V_C near the interface of SiO2 on polar 4H-SiC surfaces (interface model 3) (depth 0.7 Å in 4H-SiC from interface 2, C-face (000-1) 4H-SiC/SiO2, 4-fold Si-coordinated site) was studied in HSE06 (remark: one site in one model; one charge is only metastable; the defect moves or rebonds away from this site; includes a wider rearrangement of the stack; this method missed its lab check; includes rebonding), where its vertical level above valence band of 4H-SiC (charge -1 to 0) equals 1.91 eV, its relaxation energy after the vertical transition (charge -1 to 0) equals 3.42 eV and its mass-weighted displacement ΔQ between the charge states (0/-1) equals 18.6 amu^½ Å.